DFT results

HSE06 ΔSCF on r2SCAN+rVV10 geometries gives a Cl atom (bonded to Ta, and to Si of the surface; one of 2 alike) of intact adsorbed TaCl5 on p(2×2) asymmetric-dimer reconstruction of clean Si(100) (areal coverage of 0.85 per square nanometer) (remark: not checked against measurements; partly dissociated, with a bond stretched by over 18%; at best metastable, as a reacted form is lower) an E_B(Cl 2p3/2) minus mean E_B of the 5 Cl bonded to Ta in gaseous TaCl5 of -1.52 eV. r2SCAN ΔSCF on r2SCAN+rVV10 geometries gives a Cl atom (in Cl3Si; bonded to Si, and to Co of the surface; one of 2 alike) of the adsorbed product of the step SiCl4 → SiCl3* + Cl* on clean Co(0001) (areal coverage of 1.19 per square nanometer) (remark: not checked against measurements; the product may have lower forms) a ΔBE(Cl 2p3/2) vs. Cl bonded to Si in SiCl4(g) (adsorbate-free surface work function Φ added) of -2.77 eV, a Cl 2p3/2 BE shift, initial-state part (adsorbate-free surface WF added, reference: Cl bonded to Si in gas-phase SiCl4) of 0.10 eV and an electronic relaxation part of the work-function-corrected chlorine 2p3/2 XPS shift vs. Cl attached to Si in SiCl4 vapour (Φ of the adsorbate-free surface added) of -2.87 eV. HSE06 ΔSCF on r2SCAN+rVV10 geometries gives a Cl atom (in Cl3Hf; bonded to Hf; Cl-Hf 2.33 Å; one of 2 alike) of the adsorbed product of the step HfCl4 → HfCl3* + Cl* on bare (110) face of InAs (areal coverage of 0.64 per square nanometer) (remark: not checked against measurements; the product may have lower forms) a Cl 2p3/2 core-level shift (CLS) from the line of Cl bound to Hf in gas-phase HfCl4 of -1.50 eV. HSE06 ΔSCF on r2SCAN+rVV10 geometries gives a Cl atom (in Cl3HOTa; bonded to Ta; Cl-Ta 2.26 Å) of the adsorbed product of the step O-TaCl4* + H2O → O-TaCl3(OH)* + HCl (earlier: TaCl5 binds at O-H and loses Cl as HCl) on α-cristobalite SiO2(101) with 4.9 Q³ silanols/nm² (areal coverage of 0.61 per square nanometer) (remark: not checked against measurements; the product may have lower forms) an E_B(Cl 2p3/2) minus mean E_B of the 5 Cl bonded to Ta in gaseous TaCl5 of -0.44 eV.